## sodium platinum boride (NaPt$_3$B) [#221], (111) surface
r2SCAN+rVV10 results
surface energy γ: 1.70 J m⁻²